We ran GAM on AgAuInBS4 (#82) (remark: doubtful: the cell and its end members may not have kept one structure) and found that its energy of mixing from Ag2InBS4 and Au2InBS4 in the I-4 structure is -2.766 meV/atom.